DFT results

Ca₄Mg₂RuO₄ in #139
functional: r2SCAN+rVV10
remark: the magnetic order is undecided
largest site-resolved magnetic moment: 0.23 μ_B
μ0M: 0.01 T
abs((N_↑ − N_↓)/(N_↑ + N_↓)) at EF: 29 %
FM stabilisation energy against the most favourable competing order: 0.0 meV per magnetic atom

Hf₅C₃N₂ in #166
functional: r2SCAN
ΔHf: -1.5 eV atom⁻¹

MgBe₁₂C₅N₂ in #119
functional: r2SCAN+rVV10
shear elastic modulus: 186 GPa
Young's modulus E: 423 GPa

NaCaAlH₂F₄ in #150
functional: r2SCAN+rVV10
K0: 55 GPa

MnCo₂Ir₆ in #63
functional: r2SCAN
ΔHf: 0.0 eV atom⁻¹

HfZrO4 in P-4m2, (001) surface
functional: r2SCAN
surface energy γ: 1.4 J/m2

U₄Tc₇Ge₆ in #229, (211) facet
functional: RPBE
remark: on (211), next to Tc and U
dissociation barrier of adsorbed N₂ (RPBE): 0.73 eV
transition-state energy ETS for dissociative adsorption of N₂ with the RPBE functional: 0.11 eV
DFT-RPBE energy of side-by-side N₂ dissociation products: -1.51 eV

AcNbO₄ in #62
functional: HSE06
volume per atom: 15 Å3/atom

NaBiHf2O6 in R3, (10-10) surface
functional: r2SCAN
surface energy γ: 1.2 J/m2

AuC₁₂F₂₃ in #1, spin polarization neglected
functional: rev-vdW-DF2
volume per atom: 14 Å3/atom

PdCu3Ga2 in P-3m1
functional: r2SCAN
volume per atom: 13 Å3/atom

K₂Sn₂S₅ in #15
functional: r2SCAN
shear elastic modulus: 15 GPa
Young's modulus E: 39 GPa

BaPdGe₃ in #107
functional: r2SCAN
shear elastic modulus: 38 GPa
Young's modulus E: 98 GPa

KSm₃Ni₂Cu₆Si₆As₂ in #115
functional: r2SCAN
remark: 4f moments left out
net magnetization: 0.0 Bohr magnetons per atom

ZnBePN₃ in #9
functional: r2SCAN+rVV10
calculated band gap Eg: 4.7 eV

Ba₁₂Sr₄Ca₇Mo₈O₄₅(BO₃) in #1
functional: HSE06
calculated band gap Eg: 1.4 eV